DFT results

MnRu3 in P63/mmc / r²SCAN / σ_abs/V for a small spherical nanoparticle in water at λ = 400–700 nm 5.8 μm²/μm³ / σ_abs/V for a small spherical nanoparticle in water at λ = 700–1350 nm 2.7 μm²/μm³